crystal, symmetry, case, method, remark, A_iso(⁶⁹Ga) [MHz], axial hyperfine coupling constant b of ⁶⁹Ga (with A∥ = a + 2b) [MHz]
alpha-GaN, -, "Mn–F defect pair (MnGa–FN), charge -1, spin 5/2, about C1 symmetry, nucleus: Ga with 3 N at 2.00 to 2.06 Å, 3.08 Å from the atom with the most spin", HSE, the isotropic part lacks core polarization, -8.82, 0.62
β-Ga2O3, C2/m, "C on O's site, charge -1, spin 1/2, on the O site with 3 Ga at a mean 1.87 Å, about Cs symmetry, nucleus: Ga with 1 C at 1.90 Å and 5 O at 1.97 to 2.24 Å, 1.9 Å from the atom with the most spin", PBEsol on HSE06 geometries, the isotropic part lacks core polarization, -196, 6.09